Formula & Space group & Functional & Remark & Electron effective mass [m₀] \\
\hline
KBe4As3 & P4/mmm & GGA-PBEsol & - & 0.39 \\
rhombohedral InAl$_{7}$As$_{5}$P$_{3}$ & R3m, rhombohedral & GGA-PBEsol & - & 0.33 \\
rhombohedral Rb$_{3}$K$_{2}$AgBi$_{2}$ & R-3m, rhombohedral & r²SCAN & - & 0.14 \\
orthorhombic Mg$_{2}$Zn$_{3}$O$_{5}$ & Imm2, orthorhombic & DFT-LDA & - & 0.23 \\
rhombohedral CaZnAsI & R-3m, rhombohedral & r2SCAN+D3(BJ) & - & 0.15 \\
monoclinic I$_{2}$BrF & C2/m, monoclinic & rVV10 & - & 0.49 \\
trigonal W$_{2}$CrSe$_{4}$Te$_{2}$ & P3m1, trigonal & mTASK & not the ground state; doubtful & 1.63 \\
GaClBrI & P21/m & HLE16 & - & 1.85 \\
orthorhombic AuAlSSe & I2$_{1}$2$_{1}$2$_{1}$, orthorhombic & HSE & - & 0.17 \\
ZrPt2S5Se & Cm & r²SCAN & doubtful & 0.70 \\
tetragonal CsNaMg$_{2}$Sb$_{2}$ & P4mm, tetragonal & GGA-PBEsol & - & 0.14 \\
rhombohedral CrAlH6 & R-3 & HSE12s & - & 0.72 \\
AgCd2AlS4 & I-42m & HSE & - & 0.21 \\
rhombohedral Mg$_{3}$ZnS$_{2}$Te$_{2}$ & R3m, rhombohedral & N12 & - & 0.21 \\
YLu2TaO7 & Cmcm & HSE & doubtful & 1.10 \\
rhombohedral BaB$_{2}$GeO$_{6}$ & R-3, rhombohedral & TM & doubtful & 1.25 \\
ZnInGaTe2S2 & P1 & SOGGA & - & 0.13 \\
cubic MgTlBi & F-43m, cubic & r²SCAN & - & 0.19 \\
BaHfTe3 & R-3c & r²SCAN & - & 0.17 \\
monoclinic Li$_{2}$ThPbSe$_{4}$ & P2/m, monoclinic & TASK & - & 1.17 \\
orthorhombic GaAlSb$_{2}$ & Pmm2, orthorhombic & GGA-PBEsol & doubtful & 0.04 \\
tetragonal AuAlSe$_{2}$ & P4$_{2}$/m, tetragonal & GGA-PBEsol & - & 0.45 \\
Al5Sb3Te3 & Pmm2 & r²SCAN & - & 0.21 \\
trigonal InGeS$_{3}$ & P-31m, trigonal & r2SCAN+rVV10 & - & 0.20 \\